DFT results

Task: estimate the r²SCAN result for Zr<sub>4</sub>TiRu<sub>5</sub> (P4/mmm, #123).
Answer: formation energy -0.7 eV per atom

Task: estimate the r²SCAN result for PrNi<sub>9</sub>Si<sub>2</sub> (I4<sub>1</sub>/amd, #141).
Answer: formation energy -0.4 eV per atom

Task: estimate the r²SCAN result for Au<sub>2</sub>MnAl (P4/mmm, #123).
Answer: formation energy -0.4 eV per atom

Task: estimate the r²SCAN result for La<sub>2</sub>Mg<sub>2</sub>Ru (C2/c, #15).
Answer: formation energy -0.2 eV per atom

Task: estimate the r²SCAN result for HfIrGe (Pnma).
Answer: formation energy -0.9 eV per atom

Q: What does r²SCAN give for Fe<sub>2</sub>CoCuN (P4/mmm, #123)?
A: The formation energy is 0.0 eV per atom.

Q: What does r²SCAN+rVV10 give for Ra2SnTe2S2 (P21/m)?
A: The formation energy is -1.5 eV per atom.

Task: estimate the r²SCAN result for MoRh6Pt (P4/mmm).
Answer: formation energy -0.1 eV per atom

Q: What does r²SCAN give for SrYNi<sub>2</sub>Ge<sub>4</sub> (Amm2, #38)?
A: The formation energy is -0.6 eV per atom.

Q: What does r²SCAN give for CsKRhF<sub>6</sub> (P312, #149)?
A: The formation energy is -2.4 eV per atom.

Task: estimate the r²SCAN+U+rVV10 result for K<sub>3</sub>AgMn<sub>2</sub>Cl<sub>9</sub> (P-3m1, #164).
Answer: formation energy -1.7 eV per atom

Task: estimate the r²SCAN result for Sr<sub>2</sub>RhN<sub>2</sub> (I4/mmm, #139).
Answer: formation energy -0.6 eV per atom

Q: What does r²SCAN give for V2B (Fddd)?
A: The formation energy is -0.6 eV per atom.

Q: What does r²SCAN give for Al<sub>3</sub>Si (Pm-3m, #221)?
A: The formation energy is 0.2 eV per atom.

Task: estimate the r²SCAN+U result for Ca<sub>2</sub>MnF<sub>6</sub> (P4<sub>2</sub>/mnm, #136).
Answer: formation energy -3.8 eV per atom

Task: estimate the r²SCAN result for MnIrP (Pnma, #62).
Answer: formation energy -0.6 eV per atom

Task: estimate the r²SCAN result for Y2MnC2 (C2/m).
Answer: formation energy -0.4 eV per atom

Task: estimate the r²SCAN result for WMoRh<sub>6</sub> (P-6m2, #187).
Answer: formation energy -0.3 eV per atom

Q: What does r²SCAN give for BaMg<sub>2</sub>PtAu (I4mm, #107)?
A: The formation energy is -0.7 eV per atom.

Q: What does r²SCAN give for La<sub>8</sub>GaGe<sub>5</sub> (I-4, #82)?
A: The formation energy is -0.9 eV per atom.

Task: estimate the r²SCAN result for CsRbRu2O8 (C2/m).
Answer: formation energy -1.2 eV per atom

Q: What does r²SCAN+rVV10 give for germanium arsenide (R3m, #160)?
A: The formation energy is 0.0 eV per atom.

Task: estimate the r²SCAN result for Ni<sub>8</sub>Sn (I4/mmm, #139).
Answer: formation energy 0.0 eV per atom

Task: estimate the r²SCAN result for WMnIr<sub>2</sub> (I4/mmm, #139).
Answer: formation energy -0.3 eV per atom